First-principles data

At the MACE-MPA-0 (machine-learned potential) level, a neutral Na vacancy (site 2 of 2) in Na2MnSnSe4 (I-4) (32-atom cell, from the pure elements) shows a defect formation energy of 2.12 eV.